DFT results

Q: What does r2SCAN+U+rVV10 give for MoCoTeO₆ (P2₁2₁2)?
A: The density is 5.44 g/cm^3 and the signed distance to the hull of all other phases (positive above) is 12 meV/atom.

Task: estimate the r2SCAN result for CrIn₃O₆ (Ia3̄).
Answer: density 6.66 g/cm^3, signed distance to the hull of all other phases (positive above) 37 meV/atom and E_coh 4.73 eV per atom

Task: estimate the r2SCAN result for ThGe2 (Cmmm).
Answer: density 8.89 g/cm^3, signed distance to the hull of all other phases (positive above) -51 meV/atom, E_coh 5.23 eV per atom and density of states at the Fermi energy 0.32 per eV per atom
When ThGe2 (ZrSi2 type, Cmcm) is measured, the density is 8.66 g/cm³ (X-ray).

Task: estimate the r2SCAN result for Ga₄Au₆Na (P6̄m2).
Answer: density 12.15 g/cm^3, signed distance to the hull of all other phases (positive above) 45 meV/atom, E_coh 3.22 eV per atom and density of states at the Fermi energy 0.26 per eV per atom

Task: estimate the r2SCAN result for Rh5Ge3 (Pbam).
Answer: density 10.72 g/cm^3, signed distance to the hull of all other phases (positive above) 25 meV/atom, E_coh 5.33 eV per atom and density of states at the Fermi energy 0.61 per eV per atom
In the lab, Rh5Ge3 (Pbam) shows a density of 11 g/cm³ (orthorhombic, X-ray).

Task: estimate the r2SCAN0 result for Ca₂₆BaO₂₇ (Fm3̄m).
Answer: density 3.56 g/cm^3

Task: estimate the r2SCAN result for TiHf₂N (P6₃/mmc).
Answer: density 10.76 g/cm^3, signed distance to the hull of all other phases (positive above) 146 meV/atom, E_coh 6.49 eV per atom and density of states at the Fermi energy 0.83 per eV per atom

Task: estimate the r2SCAN result for Pt₂Ge (I4/mmm).
Answer: density 15.41 g/cm^3, signed distance to the hull of all other phases (positive above) -34 meV/atom, E_coh 5.49 eV per atom and density of states at the Fermi energy 0.25 per eV per atom

Task: estimate the r2SCAN result for WVZr (Imma) (non-spin-polarized).
Answer: density 10.34 g/cm^3, E_coh 6.18 eV per atom and density of states at the Fermi energy 1.23 per eV per atom

Q: What does r2SCAN give for Ag8Cu8Hg7CoGe8S32 (I-4)?
A: The density is 5.44 g/cm^3, the signed distance to the hull of all other phases (positive above) is 12 meV/atom, the E_coh is 3.27 eV per atom and the density of states at the Fermi energy is 0.00 per eV per atom.

Q: What does r2SCAN give for Ba2Ag2Sn (Immm)?
A: The density is 6.51 g/cm^3, the signed distance to the hull of all other phases (positive above) is 24 meV/atom, the E_coh is 3.10 eV per atom and the density of states at the Fermi energy is 0.17 per eV per atom.

Task: estimate the r2SCAN result for Hf₂CS MAX phase.
Answer: density 11.21 g/cm^3, signed distance to the hull of all other phases (positive above) -45 meV/atom, E_coh 7.31 eV per atom and density of states at the Fermi energy 0.14 per eV per atom

Q: What does r2SCAN give for MnSr₂Si₂O₇ melilite?
A: The density is 3.88 g/cm^3, the signed distance to the hull of all other phases (positive above) is -9 meV/atom and the E_coh is 6.06 eV per atom.

Q: What does r2SCAN give for Ti₂La₂SiO₉ (C2/m)?
A: The density is 5.18 g/cm^3, the signed distance to the hull of all other phases (positive above) is -6 meV/atom and the E_coh is 6.91 eV per atom.

Q: What does r2SCAN+rVV10 give for CdBaSe₂ (Pnma)?
A: The density is 5.71 g/cm^3, the signed distance to the hull of all other phases (positive above) is 23 meV/atom and the E_coh is 3.79 eV per atom.

Q: What does r2SCAN+rVV10 give for ZnAg₂GeS₄ (I4̄2m)?
A: The density is 4.74 g/cm^3, the signed distance to the hull of all other phases (positive above) is 30 meV/atom and the E_coh is 3.49 eV per atom.
Experiment gives ZnAg2GeS4 (tetragonal) a density of 4.6799 g/cm³ (calculated from X-ray cell).

Task: estimate the r2SCAN result for Zn₂SiO₄-III.
Answer: density 4.27 g/cm^3, signed distance to the hull of all other phases (positive above) 14 meV/atom and E_coh 4.96 eV per atom
When Zn2SiO4 (willemite, R-3) is measured, the density is 3.9 g/cm³.

Task: estimate the r2SCAN result for HgPd₁₂Th₃ (Im3̄m).
Answer: density 12.66 g/cm^3, signed distance to the hull of all other phases (positive above) -21 meV/atom, E_coh 5.03 eV per atom and density of states at the Fermi energy 0.15 per eV per atom

Q: What does r2SCAN give for Sn₂Li₂Se₃ (C2/m)?
A: The density is 4.67 g/cm^3 and the signed distance to the hull of all other phases (positive above) is 47 meV/atom.

Q: What does r2SCAN+rVV10 give for TiBa₄As₄ (P4̄3n)?
A: The density is 4.89 g/cm^3, the signed distance to the hull of all other phases (positive above) is -48 meV/atom and the E_coh is 4.26 eV per atom.

Q: What does r2SCAN+rVV10 give for Ba3ZnON2 (P4/mmm)?
A: The density is 5.68 g/cm^3, the signed distance to the hull of all other phases (positive above) is 9 meV/atom and the E_coh is 4.24 eV per atom.

Task: estimate the r2SCAN+rVV10 result for MoAs₂O₆ (Aea2).
Answer: density 4.50 g/cm^3, signed distance to the hull of all other phases (positive above) 32 meV/atom and E_coh 4.84 eV per atom

Q: What does r2SCAN give for NiCo₂ (Pnma)?
A: The density is 9.19 g/cm^3, the signed distance to the hull of all other phases (positive above) is 22 meV/atom, the E_coh is 4.67 eV per atom and the density of states at the Fermi energy is 0.83 per eV per atom.

Q: What does r2SCAN+rVV10 give for AlBi₃S₆ (Cmc2₁)?
A: The density is 5.77 g/cm^3, the signed distance to the hull of all other phases (positive above) is 36 meV/atom and the E_coh is 3.60 eV per atom.

Q: What does r2SCAN give for AlCdAsS (R3m)?
A: The density is 4.29 g/cm^3, the signed distance to the hull of all other phases (positive above) is -27 meV/atom and the E_coh is 3.37 eV per atom.

Task: estimate the r2SCAN result for IrMg₄La (P6̄2m).
Answer: density 5.17 g/cm^3, signed distance to the hull of all other phases (positive above) 56 meV/atom, E_coh 3.28 eV per atom and density of states at the Fermi energy 0.73 per eV per atom

Q: What does r2SCAN give for MoMnB2 (Pmmn) (no spin)?
A: The density is 7.83 g/cm^3, the E_coh is 5.64 eV per atom and the density of states at the Fermi energy is 0.875 per eV per atom.

Task: estimate the LDA result for m-HfO₂.
Answer: density 10.48 g/cm^3 and signed distance to the hull of all other phases (positive above) -395 meV/atom
As measured, HfO2 (P21/c) has a density of 10.108 g/cm³ (monoclinic, baddeleyite type, 298 K, X-ray density).

Q: What does r2SCAN give for AgKTe (P6₃/mmc)?
A: The density is 4.79 g/cm^3, the signed distance to the hull of all other phases (positive above) is -48 meV/atom and the E_coh is 2.77 eV per atom.

Task: estimate the r2SCAN result for Ti₄CaN₅ (I4/m).
Answer: density 4.90 g/cm^3, signed distance to the hull of all other phases (positive above) 111 meV/atom, E_coh 6.19 eV per atom and density of states at the Fermi energy 0.34 per eV per atom

Task: estimate the r2SCAN+rVV10 result for Cd2ZnSe3 (Cc).
Answer: density 5.56 g/cm^3, signed distance to the hull of all other phases (positive above) 5 meV/atom and E_coh 2.83 eV per atom

Q: What does B3LYP give for Ga₂₄In₇YO₄₈ (Cm)?
A: The density is 5.63 g/cm^3 and the signed distance to the hull of all other phases (positive above) is 96 meV/atom.